{"formula": "CaMg5Bi4", "sg": "P-3m1", "case": "at 300 K", "xc": "r²SCAN+rVV10", "frequency below which heat is carried in 100 nm grains (50%) [cm-1]": 44, "frequency below which heat is carried in 100 nm grains (90%) [cm-1]": 121}